Al2GaScO6 (C2/c, #15), 600 K
functional: DFT-r2SCAN
size of cubic forces relative to harmonic forces in per cent for classical thermal motion: 19
Γ_4ph as a percentage of Γ_total for heat-carrying phonons: 13
wave-like tunneling share of κ_L in percent: 19

AlMgY3S7 (P6_3, #173), 600 K
functional: DFT-r2SCAN
size of cubic forces relative to harmonic forces in per cent for classical thermal motion: 24
Γ_4ph as a percentage of Γ_total for heat-carrying phonons: 9
wave-like tunneling share of κ_L in percent: 31

AuKSe2 (P4/mbm, #127), 600 K
functional: r2SCAN+rVV10
size of cubic forces relative to harmonic forces in per cent for classical thermal motion: 29
Γ_4ph as a percentage of Γ_total for heat-carrying phonons: 22
wave-like tunneling share of κ_L in percent: 7

Nb2B3 (Cmcm), at 600 K
functional: DFT-r2SCAN
size of cubic forces relative to harmonic forces in per cent for classical thermal motion: 17
Γ_4ph as a percentage of Γ_total for heat-carrying phonons: 5
wave-like tunneling share of κ_L in percent: 2

calcite-type InBO3, 300 K
functional: DFT-r2SCAN
size of cubic forces relative to harmonic forces in per cent for classical thermal motion: 14
Γ_4ph as a percentage of Γ_total for heat-carrying phonons: 4
wave-like tunneling share of κ_L in percent: 2

cubic BaF2 (Fm-3m), at 300 K
functional: DFT-r2SCAN
size of cubic forces relative to harmonic forces in per cent for classical thermal motion: 23
Γ_4ph as a percentage of Γ_total for heat-carrying phonons: 9
wave-like tunneling share of κ_L in percent: 1

Bi2LuO4Br (P4/mmm, #123), 600 K
functional: DFT-r2SCAN
size of cubic forces relative to harmonic forces in per cent for classical thermal motion: 21
Γ_4ph as a percentage of Γ_total for heat-carrying phonons: 16
wave-like tunneling share of κ_L in percent: 12

Zn3Rb2O4 (C2/c, #15), 300 K
functional: DFT-r2SCAN
size of cubic forces relative to harmonic forces in per cent for classical thermal motion: 23
Γ_4ph as a percentage of Γ_total for heat-carrying phonons: 8
wave-like tunneling share of κ_L in percent: 12

Sr2InGaO5 (Cmc21), at 600 K
functional: DFT-r2SCAN
size of cubic forces relative to harmonic forces in per cent for classical thermal motion: 25
Γ_4ph as a percentage of Γ_total for heat-carrying phonons: 14
wave-like tunneling share of κ_L in percent: 21

Mg6Ge2Si (Immm, #71), 300 K
functional: DFT-r2SCAN
size of cubic forces relative to harmonic forces in per cent for classical thermal motion: 19
Γ_4ph as a percentage of Γ_total for heat-carrying phonons: 6
wave-like tunneling share of κ_L in percent: 5

hexagonal Ga2S3, 600 K
functional: DFT-r2SCAN
size of cubic forces relative to harmonic forces in per cent for classical thermal motion: 24
Γ_4ph as a percentage of Γ_total for heat-carrying phonons: 16
wave-like tunneling share of κ_L in percent: 9

CuBS2 (P2_1, #4), 300 K
functional: DFT-r2SCAN
size of cubic forces relative to harmonic forces in per cent for classical thermal motion: 18
Γ_4ph as a percentage of Γ_total for heat-carrying phonons: 41
wave-like tunneling share of κ_L in percent: 6

RhBO3 (R-3c, #167), 300 K
functional: DFT-r2SCAN
size of cubic forces relative to harmonic forces in per cent for classical thermal motion: 12
Γ_4ph as a percentage of Γ_total for heat-carrying phonons: 3
wave-like tunneling share of κ_L in percent: 1

CsFe3Se2O6F6 (P-3m1, #164), 300 K
functional: r2SCAN+U
size of cubic forces relative to harmonic forces in per cent for classical thermal motion: 17
Γ_4ph as a percentage of Γ_total for heat-carrying phonons: 16
wave-like tunneling share of κ_L in percent: 21

CrInSr3O6 (R-3c, #167), 300 K
functional: r2SCAN+U
size of cubic forces relative to harmonic forces in per cent for classical thermal motion: 14
Γ_4ph as a percentage of Γ_total for heat-carrying phonons: 4
wave-like tunneling share of κ_L in percent: 8

SnGa4S7 (Pc, #7), 300 K
functional: DFT-r2SCAN
size of cubic forces relative to harmonic forces in per cent for classical thermal motion: 17
Γ_4ph as a percentage of Γ_total for heat-carrying phonons: 24
wave-like tunneling share of κ_L in percent: 16